When As on Si's site next to Zn on Si's site in diamond cubic Si (Fd-3m) (in its lowest form at each charge) is calculated with DD-r²SCAN, the (0/-) defect level above the top of the valence band is 0.32 eV, the pressure coefficient of the energy separation from the VBM up to the (0/-1) level is -4 meV/GPa and the pressure coefficient of the depth of the (0/-1) charge transition level below the conduction band edge is -13 meV/GPa.

We ran PBEsol on the [1-10] asymmetric tilt boundary Σ9 (11 11 -1)/(-1-11) in fcc-Al (remark: the same calculation in r2SCAN missed its lab check) and found that its grain-boundary energy, γ_GB is 0.536 J m⁻².

We ran PBE0-D3(BJ) on r²SCAN+rVV10 geometries on the reaction Si-H + H2O → Si-OH + H2 of one molecule with one Si-H bond in hydrogenated amorphous silicon nitride (a-SiN:H, 20 at.% H, Si44N62H26 supercell) (minimum encountered when sampling such bonds) (remark: the same calculation in r2SCAN+rVV10 missed its lab check on reaction energies; the glass is a bond-switching model) and found that its reaction energy E_rxn (w.r.t. the isolated molecule and bare glass, by-product outgassed, negative if downhill) is -1.31 eV.

We ran r²SCAN ΔSCF on HSE06 geometries on an O atom (bonded to 1 Si at 1.65 Å and 3 Y at 2.22 to 2.62 Å; 1.0 Å into the amorphous Y2O3 from the interface) in a stack of amorphous Y2O3 on an amorphous SiO2 substrate (remark: atoms' shifts narrowly missed their lab check; one small model of the interface) and found that its O 1s binding energy shift relative to the average inside the amorphous Y2O3 is 1.48 eV.

When gaseous Pb(OH)2⁺ (doublet, cation of: dihydroxolead) is calculated with ωB97X-D3(BJ), the Pb–O interatomic distance (central atom to ligand) is 2.162 angstrom and the O-Pb-O bond angle is 61 °.

We ran r²SCAN+rVV10 on one Na atom on suspended single-layer h-BN with a 21.8° tilt GB made of 5-7 rings, N-N bonded (at the transition state for crossing the sheet) and found that its Δz from the sheet mid-plane (positive upward) is 0.01 angstrom, its Na Bader charge is 0.82 e, its Hirshfeld moment on Na is 0.04 μB, its total magnetic moment is 1 μB, its shortest Na-N distance is 1.96 angstrom and its shortest Na-B distance is 2.12 angstrom.

When Mo cluster with 3 atoms on Cu(100) (lowest-energy structure found, unreacted with the surface) is calculated with r²SCAN+rVV10 (remark: this method missed its lab check), the average adatom–adatom binding energy per atom of the cluster, isolated-adatom reference (positive = attractive) is 1.24 eV, the single-atom removal energy, referenced to an isolated adatom on the surface is 1.56 eV, the energy per metal atom referenced to the bulk phase of the metal is 2.08 eV and the E_b = (E_slab + n E_atom − E_cluster/slab)/n is 3.91 eV.

When As replacing Zn in wurtzite ZnO (P6_3mc, no. 186) (+3 charge state, 1 × 10²⁰ defects per cm³, excluding phonon scattering by free carriers) is calculated with HSE06 (partly with r²SCAN force constants) + T-matrix and Boltzmann transport (remark: the same calculation in r2SCAN missed its lab check on dopants that give free carriers; the defect's scattering is probably a little low), the mean defect scattering rate of 1.5 THz phonons is 6.5 ns⁻¹, the mean defect scattering rate of 2 THz phonons is 59 ns⁻¹, the mean defect scattering rate of 3 THz phonons is 130 ns⁻¹ and the mean defect scattering rate of 4 THz phonons is 120 ns⁻¹.

We ran rev-vdW-DF2 on a single F-for-W substitution 3.1 Å under the terminating Si plane of tetragonal WSi2(112) (F shifts off the site during geometry optimization) (remark: this method missed its lab check on pure metals) and found that its substitution energy ΔE_sub (F source: HF gas minus 0.5 H2, W sink: solid W) is 2.88 eV and its energy of segregation from the corresponding site 5.1 Å deep to this site (negative if favorable) is -0.68 eV.

We ran r2SCAN on polar orthorhombic (space group No. 29) HfO2 co-substituted with La (3.12% of cation sites) and Gd (3.12% of cation sites) plus compensating O-site vacancies (1.56% of O sites) (σ = 0, single SQS configuration, Hf30LaGdO63) (remark: not checked against measurements) and found that its lattice parameter a is 5.269 angstrom, its lattice constant b is 5.050 angstrom and its cell parameter c is 5.096 angstrom.

We ran optB88-vdW//rev-vdW-DF2 on the bond scission of adsorbed RuH2(PF3)2 that gives RuH2(PF3)* and PF3* on the Al-terminated (100) surface of RuAl (remark: the same calculation in rev-vdW-DF2 missed its lab check) and found that its activation barrier relative to the adsorbed reactant is 1.65 eV.

When the gas-phase dissociation CoOCl2⁺ (rearranged) → CoOCl + Cl⁺ is calculated with ωB97M-V//ωB97X-D3(BJ) (remark: not checked against measurements; the double hybrid and the other functionals disagree; unsure, as CCSD(T) disagrees), the 0 K dissociation energy is 4.20 eV.